DFT results

diamond-cubic germanium, Cu on a lattice site, in its lowest form at each charge | HSE06 (remark: the spin is unsure; a charge isn't stable at this strain) | charge transition level ε(0/-1) relative to the VBM at -2% biaxial strain in the (001) plane, most favorable defect orientation -0.103 eV | charge transition level ε(0/-1) relative to the VBM at +2% biaxial strain in the (001) plane, most favorable defect orientation -0.229 eV
MgO in Fm-3m, interstitial H next to interstitial H, in its lowest form at each charge | HSE06 (remark: the pair may not be bound; it may have changed its form; not checked against measurements) | charge transition level ε(0/-2) relative to the VBM at -2% biaxial strain in the (001) plane, most favorable defect orientation 6.096 eV